Simulation summary

When the elementary step CH3OH(ads) → CH2OH(ads) + H(ads) on Mo(110) at a toluene precoverage of 1.1 nm⁻² (A = 1.75 nm²) is calculated with rev-vdW-DF2 (remark: this method missed its lab check on clean surfaces' barriers), the Ea from the adsorbed reactant is 0.68 eV and the activation energy of the reverse reaction from the separately adsorbed products is 1.11 eV.
When the reaction NO* → N* + O* on Pt(111) is calculated with optB88-vdW//rev-vdW-DF2 (remark: the same calculation in rev-vdW-DF2 missed its lab check), the Ea from the adsorbed reactant is 2.08 eV.
We ran rev-vdW-DF2 on the reaction Ru(acac)2(CO)2* → Ru(acac)(CO)2* + acac* on Al-terminated RuAl(100) precovered with 22.3 Ru per nm² (1.61 nm² cell, acac: acetylacetonate) (remark: this method missed its lab check on clean surfaces' barriers; the program warned about an electronic state; the search may have missed a lower arrangement of the layer; DFT didn't follow the whole path) and found that its Ea from the adsorbed reactant is 0.50 eV and its Ea,app (from the gas-phase reactant) is -4.67 eV.
When the surface reaction HCOOH* → CHOH* + O* on the (0001) face of ruthenium at an initial methylcyclopentadienyl (MeCp) coverage of 1.9 nm⁻² (A = 1.59 nm²) is calculated with rev-vdW-DF2 (remark: this method missed its lab check on clean surfaces' barriers), the Ea from the adsorbed reactant is 0.72 eV.
We ran optB88-vdW//rev-vdW-DF2 on the reaction Hf(CH3O)(MeCp)2(CH3)* → Hf(CH3O)(MeCp)2(CH2)* + H* on Hf/N-terminated HfN(100) (remark: the same calculation in rev-vdW-DF2 missed its lab check) and found that its Ea from the adsorbed reactant is 1.07 eV and its Ea,app (from the gas-phase reactant) is -1.45 eV.
We ran RPBE//rev-vdW-DF2 on the reaction Ni(tmeda)* → Ni(CH3N(CH3)CH2CHN(CH3)CH3)* + H* on Ni/Si-terminated NiSi(010) (axes b < a < c) (tmeda: tetramethylethylenediamine) (remark: the barrier may be too low, as DFT didn't follow the whole path; the barrier may be far too high, as the path may not begin at the reactant's lowest pose) and found that its Ea from the adsorbed reactant is 0.94 eV.
When the reaction Cu(hfac)(vtms)* → Cu(hfac)* + vtms* on Al-terminated θ-CuAl2(001) precovered with 1.6 hfac per nm² (1.83 nm² cell, hfac: hexafluoroacetylacetonate, vtms: vinyltrimethylsilane, SiC5H12) is calculated with optB88-vdW//rev-vdW-DF2 (remark: the same calculation in rev-vdW-DF2 missed its lab check on clean surfaces' barriers; the surface itself rearranges; the layer rearranges into a higher form than its reference, and a lower one may exist; further bonds break past the saddle), the Ea from the adsorbed reactant is 0.89 eV and the Ea,app (from the gas-phase reactant) is -2.10 eV.
We ran optB88-vdW//rev-vdW-DF2 on the elementary step SiCl3OCH(CH3)2* → CH3CH(CH3)O* + SiCl3* on Ti5Si3(0001) with mixed Si/Ti termination (remark: the same calculation in rev-vdW-DF2 missed its lab check; the program warned about an electronic state; only an estimate, as no saddle converged) and found that its Ea from the adsorbed reactant is 0.95 eV and its Ea,app (from the gas-phase reactant) is -1.66 eV.
When the surface reaction CH3CHCH3_ads → CH3CHCH2_ads + H_ads on C54-type TiSi2(131) terminated by both Si and Ti atoms (axis convention a < b < c) is calculated with r2SCAN+rVV10//rev-vdW-DF2 (remark: the same calculation in rev-vdW-DF2 missed its lab check), the Ea from the adsorbed reactant is 0.80 eV.
We ran r2SCAN+rVV10//rev-vdW-DF2 on the reaction ScCp2Cl* → Sc(cyclo[CCHCHCHCH])CpCl* + H* on Al/Sc-terminated Al3Sc(111) precovered with 5.4 C2H5 per nm² (A = 2.03 nm²) (remark: the same calculation in rev-vdW-DF2 missed its lab check on clean surfaces' barriers; the barrier may be too high, as the path starts above the reactants' lowest state) and found that its Ea from the adsorbed reactant is 2.08 eV and its Ea,app (from the gas-phase reactant) is 1.31 eV.
We ran RPBE//rev-vdW-DF2 on the formation of Mo(C6H6)* and cyclo[CCHCHCHCHCH]* from Mo(cyclo[CCHCHCHCHCH])(C6H6)* on the Mo5Si3(110) surface terminated by Si atoms and found that its Ea from the adsorbed reactant is 0.98 eV.
When the reaction Rh(EtCp)(cod)* → Rh(EtCp)* + cod* on Rh(111) precovered with 5.7 NH per nm² (1.57 nm² cell, cod: 1,5-cyclooctadiene) is calculated with RPBE//rev-vdW-DF2 (remark: the barrier may be too high, as the path starts above the reactants' lowest state; DFT didn't follow the whole path; the reactant is unbound in this method, so this means little), the Ea from the adsorbed reactant is 3.14 eV.
When chd(ads) → cyclo[CH2CHCHCHCHCH](ads) + H(ads) on CO-precovered Ir(111) (5.8 CO per nm²) (1.03 nm² cell, chd: 1,3-cyclohexadiene) is calculated with r2SCAN+rVV10//rev-vdW-DF2 (remark: the same calculation in rev-vdW-DF2 missed its lab check on clean surfaces' barriers; the layer rearranges into a higher form than its reference, and a lower one may exist), the Ea from the adsorbed reactant is 0.56 eV and the ΔEa,app (covered − clean), with gas-phase reference states is 0.80 eV.
When the elementary step CH2CHCH* → CH2CH* + CH* on TiN(100) with mixed N/Ti termination is calculated with optB88-vdW//rev-vdW-DF2 (remark: the same calculation in rev-vdW-DF2 missed its lab check), the Ea from the adsorbed reactant is 1.74 eV.
When the reaction TaF* → Ta* + F* on Si-terminated TaSi2(10-12) precovered with 2.6 SiCl per nm² (1.53 nm² cell) is calculated with rev-vdW-DF2 (remark: this method missed its lab check on clean surfaces' barriers), the Ea from the adsorbed reactant is 1.60 eV, the activation energy of the reverse reaction from the separately adsorbed products is 0.20 eV and the ΔEa,app (covered − clean), with gas-phase reference states is -0.10 eV.
We ran r2SCAN+rVV10//rev-vdW-DF2 on the reaction Zr(cyclo[C(CH2)CHCHCHCH])(CH3O)(MeCp)(CH3)* → Zr(CH3O)(MeCp)(CH3)* + cyclo[C(CH2)CHCHCHCH]* on Si-terminated ZrSi2(021) (axes c < a < b) (remark: the same calculation in rev-vdW-DF2 missed its lab check) and found that its Ea from the adsorbed reactant is 1.40 eV.